Computed values

Within GGA-PBE, HfSnS4 (space group Imma) is found to have a hole effective mass (harmonic mean over directions) of 0.464 m_0.